Crystal	Case	Theory	Remark	Result
In-Ga-Zn oxide (amorphous, 2:3:1 metal atomic ratio)	defect-free	LAK ΔSCF on r2SCAN geometries	such values missed their lab check; a learned potential made the glass	change in the mean binding-energy difference O 1s minus Ga 2p relative to crystalline β-Ga2O3, mean over 8 quenched samples -0.23 eV; change in mean BE(O 1s) − BE(Ga 2p), quenched minus crystalline β-Ga2O3, lowest of 8 quenched samples -0.35 eV; highest value over 8 quenched samples of the change in the mean O 1s less Ga 2p binding-energy difference relative to crystalline β-Ga2O3 -0.15 eV; 1-standard-deviation spread of the change in the mean oxygen 1s minus gallium 2p binding energy difference over 8 quenched samples 0.06 eV; sample-averaged shift (8 quenched samples) in the mean O 1s minus In 3d binding-energy difference, referenced to crystalline In2O3 0.19 eV; Δ(mean ΔBE O 1s − In 3d) vs crystalline In2O3, lowest among 8 quenched samples 0.04 eV
a-GaZnO (Ga:Zn = 2:1)	defect-free, quenched sample 4	HSE06 ΔSCF on r2SCAN geometries	such values missed their lab check; a learned potential made the glass	change in the mean core-level separation E_b(O 1s) − E_b(Ga 2p) compared with the β-Ga2O3 crystal -0.08 eV; Δ(ΔBE) vs. crystalline ZnO (mean O 1s BE minus mean Zn 2p BE) -0.10 eV
In-Ga-Zn oxide (amorphous, 1:4:1 metal atomic ratio)	defect-free	HSE06 ΔSCF on r2SCAN geometries	such values missed their lab check; a learned potential made the glass	change in the mean binding-energy difference O 1s minus Ga 2p relative to crystalline β-Ga2O3, mean over 8 quenched samples -0.18 eV; change in mean BE(O 1s) − BE(Ga 2p), quenched minus crystalline β-Ga2O3, lowest of 8 quenched samples -0.27 eV; highest value over 8 quenched samples of the change in the mean O 1s less Ga 2p binding-energy difference relative to crystalline β-Ga2O3 -0.12 eV; 1-standard-deviation spread of the change in the mean oxygen 1s minus gallium 2p binding energy difference over 8 quenched samples 0.05 eV; sample-averaged shift (8 quenched samples) in the mean O 1s minus In 3d binding-energy difference, referenced to crystalline In2O3 0.22 eV; Δ(mean ΔBE O 1s − In 3d) vs crystalline In2O3, lowest among 8 quenched samples 0.11 eV
a-GaZnO (Ga:Zn = 1:1)	defect-free	LAK ΔSCF on r2SCAN geometries	such values missed their lab check; a learned potential made the glass	change in the mean binding-energy difference O 1s minus Ga 2p relative to crystalline β-Ga2O3, mean over 8 quenched samples -0.09 eV; change in mean BE(O 1s) − BE(Ga 2p), quenched minus crystalline β-Ga2O3, lowest of 8 quenched samples -0.17 eV; highest value over 8 quenched samples of the change in the mean O 1s less Ga 2p binding-energy difference relative to crystalline β-Ga2O3 -0.01 eV; 1-standard-deviation spread of the change in the mean oxygen 1s minus gallium 2p binding energy difference over 8 quenched samples 0.06 eV; sample-averaged shift (8 quenched samples) in the mean O 1s minus Zn 2p binding-energy difference, referenced to crystalline ZnO -0.15 eV; Δ(mean ΔBE O 1s − Zn 2p) vs crystalline ZnO, lowest among 8 quenched samples -0.28 eV
In-Ga-Zn oxide (amorphous, 5:1:6 metal atomic ratio)	defect-free	r2SCAN ΔSCF	such values missed their lab check; a learned potential made the glass	change in the mean binding-energy difference O 1s minus Ga 2p relative to crystalline β-Ga2O3, mean over 7 quenched samples -0.44 eV; change in mean BE(O 1s) − BE(Ga 2p), quenched minus crystalline β-Ga2O3, lowest of 7 quenched samples -0.54 eV; highest value over 7 quenched samples of the change in the mean O 1s less Ga 2p binding-energy difference relative to crystalline β-Ga2O3 -0.27 eV; 1-standard-deviation spread of the change in the mean oxygen 1s minus gallium 2p binding energy difference over 7 quenched samples 0.09 eV; sample-averaged shift (7 quenched samples) in the mean O 1s minus In 3d binding-energy difference, referenced to crystalline In2O3 -0.03 eV; Δ(mean ΔBE O 1s − In 3d) vs crystalline In2O3, lowest among 7 quenched samples -0.08 eV